Within r2SCAN meta-GGA, O interstitial migration in Ni₂Si (Pnma) (highest saddle point along the three-dimensional migration path, O adjacent to 1 Si and 2 Ni) is found to have a shortest oxygen-silicon distance of 1.64 Å, a shortest oxygen-nickel distance of 1.87 Å, an O offset from the nearest ideal Si position of 1.31 Å and a site-to-site distance d for the O jump of 1.90 Å.

Within r2SCAN meta-GGA, O at an interstitial site (Oᵢ) in IrSi (Pnma) (other low-energy O position, 2 Si + 1 Ir coordination, distance to nearest ideal Si site 1.39 Å) is found to have a shortest oxygen-silicon distance of 1.65 Å and a shortest oxygen-iridium distance of 2.02 Å.